formula, symmetry, case, theory, remark, result
substitutional Ni on the Al site of the Σ9(221)[11̄0] symmetric tilt grain boundary in CsCl-type NiAl, -, with 1.35 solute atoms per square nanometre, DFT (r2SCAN), a lower structure may exist, "shortest Ni-Ni contact 2.35 Å; closest Ni-Al approach 2.40 Å; net Bader charge of the Ni solute atom -0.62 e; grain boundary expansion relative to the clean boundary, measured along the boundary normal -0.05 Å"
Σ3 (110) twist grain boundary in fluorite NiSi2, -, -, DFT (r2SCAN), -, shortest Ni-Ni contact 2.56 Å; closest Ni-Si approach 2.25 Å; shortest Si-Si contact 2.35 Å
nickel silicide (Ni₃Si), "Pm3̄m, #221", -, rev-vdW-DF2, -, shortest Ni-Ni interatomic distance 2.469 Å; d_min(Ni-Si) 2.469 Å
Ni, "Fm3̄m, #225", "shear plane (110), shear direction [11̄0], remaining stresses zero", DFT (PBEsol), -, d_min(Ni–Ni) at peak stress (neighbor pairs of the unstrained lattice) 2.38 Å; longest Ni–Ni bond length at peak stress (bonds as defined in the unstrained crystal) 2.59 Å
the (311) twin boundary in MnP-type NiSi, -, -, DFT (r2SCAN), -, shortest Ni-Ni contact 2.40 Å; closest Ni-Si approach 2.17 Å; shortest Si-Si contact 2.42 Å